First-principles data

- hexagonal Bi2CoHo6 (P-62m): r2SCAN+rVV10 (remark: 4f levels left out) Fermi-level density of states g(EF) in the presence of SOC 0.60 per eV per atom
- orthorhombic ordered Ta0.5Nb0.5Au2 (Cmmm): r²SCAN Fermi-level density of states g(EF) in the presence of SOC 0.58 per eV per atom
- monoclinic CoSc4Te (P2_1/m): r²SCAN Fermi-level density of states g(EF) in the presence of SOC 0.53 per eV per atom
- LaIr2P (Cmcm): r²SCAN Fermi-level density of states g(EF) in the presence of SOC 0.34 per eV per atom, cohesive energy per atom with spin-orbit coupling (SOC) 6.05 eV atom⁻¹
- La2ScPd3Sn4 (P-4m2): r²SCAN Fermi-level density of states g(EF) in the presence of SOC 0.40 per eV per atom
- monoclinic IrRh2RuLa8 (P2/m): r²SCAN Fermi-level density of states g(EF) in the presence of SOC 0.78 per eV per atom, cohesive energy per atom with spin-orbit coupling (SOC) 5.02 eV atom⁻¹
- tetragonal Pd8Te (I4/mmm): r²SCAN Fermi-level density of states g(EF) in the presence of SOC 0.98 per eV per atom
- monoclinic SnGa3Pd (P2_1/m): r²SCAN Fermi-level density of states g(EF) in the presence of SOC 0.31 per eV per atom
- tetragonal AuAg2Mg (I-4m2): r²SCAN Fermi-level density of states g(EF) in the presence of SOC 0.27 per eV per atom
- orthorhombic Nb2HfGe (Cmcm): r²SCAN Fermi-level density of states g(EF) in the presence of SOC 0.55 per eV per atom
- monoclinic TiCu2Li2Te4 (C2/m): r2SCAN+rVV10 Fermi-level density of states g(EF) in the presence of SOC 0.16 per eV per atom
- hexagonal CuIrRh (P6_3mc): r²SCAN Fermi-level density of states g(EF) in the presence of SOC 0.85 per eV per atom, cohesive energy per atom with spin-orbit coupling (SOC) 5.13 eV atom⁻¹